Within DFT-r2SCAN, NdLiP4O12 [C2/c] is found to have a lithium electric field gradient (V_zz) of -0.129 ×10²¹ V/m², a Li-site field-gradient asymmetry parameter of 0.28, a magnitude of C_Q(Li) of 0.125 MHz and a max. NQR freq. (Li) of 0.063 MHz.
Within DFT-r2SCAN, barium copper titanium oxide (Ba4Cu3TiO9) [Pm-3n] is found to have an elastic constant C11 of 211 GPa, an elastic constant C12 of 90.5 GPa and an elastic constant C44 of 65.0 GPa.